Q: What does HSE give for BaAu5 in P6/mmm?
A: The formation energy is -0.3 eV per atom.

Task: estimate the r2SCAN+D3(BJ) result for Ga3Ru2La3 in C2/m.
Answer: formation energy -0.6 eV per atom

Q: What does PET-MAD-S 1.6+D3(BJ) (machine-learned potential) give for CBrN in R3m?
A: The formation energy is 0.4 eV per atom.
Measurements on CBrN (Pmmn) find a formation enthalpy of 33.58 kcal/mol (298 K).

Q: What does LDA give for ZnCd2S2Te in P3m1?
A: The formation energy is -0.5 eV per atom.